compound; case; theory; remark; Ga 1s binding energy shift in the initial-state approximation, relative to the Ga mean in the pristine film [eV]; defect-induced initial-state shift in the Ga 1s binding energy of the same atom [eV]
gallium zinc oxide (amorphous, 5 Ga per 1 Zn); "Ga atom (with a share of the trapped electrons; neighbours O at 1.86, 1.91 and 1.93 Å; nearest metal Ga at 2.54 Å; 3.04 Å from the defect) at interstitial H (charge -1; as a hydroxyl; nearest metals Ga at 2.3 Å, Ga at 2.3 Å, Zn at 3.0 Å, Ga at 3.0 Å and Ga at 3.1 Å)"; r2SCAN meta-GGA; "not checked against measurements; a learned potential made the glass; the structure isn't a minimum in HSE06; metals trap two of the electrons; without the cell's charged background, about 0.2 eV higher per unit of positive charge; with the core hole its sign may differ"; -0.10; 0.22
gallium zinc oxide (amorphous, 2 Ga per 1 Zn); "Ga atom (bonded to 5 O; 4.00 Å from the defect) at an O vacancy holding one H (charge +1; as H on metal; the missing O was bonded to 3 Ga; nearest metals Ga at 1.6 Å, Ga at 2.7 Å, Ga at 3.2 Å, Ga at 3.4 Å and Zn at 3.4 Å)"; r2SCAN meta-GGA; "not checked against measurements; a learned potential made the glass; without the cell's charged background, about 0.2 eV higher per unit of positive charge; with the core hole its sign may differ"; -0.28; 0.09
indium gallium oxide (amorphous, 1 In per 5 Ga); "Ga atom (bonded to 5 O; 3.46 Å from the defect) at an O vacancy holding one H (charge -1; as H on metal; the missing O was bonded to 1 In and 2 Ga; nearest metals Ga at 1.6 Å, Ga at 2.0 Å, In at 2.2 Å, Ga at 3.3 Å and Ga at 3.3 Å)"; r2SCAN meta-GGA; "not checked against measurements; a learned potential made the glass; metals trap two of the electrons, and in HSE06 such forms are almost never as stable as charge +1; without the cell's charged background, about 0.2 eV higher per unit of positive charge; with the core hole its sign may differ"; 0.26; 0.05
a-InGaZnO₄ model prepared by cooling at 270 K/ps; "Ga atom (bonded to 4 O; 3.42 Å from the defect) at an O vacancy with one H 2.1 Å away (charge -1; as H on metal; the missing O was bonded to 1 Ga and 3 Zn; the metals nearest to the vacant site are Ga at 1.7 Å, Zn at 1.8 Å, Zn at 2.0 Å, Zn at 2.6 Å and Zn at 2.7 Å)"; r2SCAN meta-GGA; "not checked against measurements; a learned potential made the glass; it may ionize in a larger cell; metals trap two of the electrons, and in HSE06 such forms are almost never as stable as charge +1; includes a lasting rearrangement of the glass; without the cell's charged background, about 0.2 eV higher per unit of positive charge; with the core hole its sign may differ"; 0.19; 0.12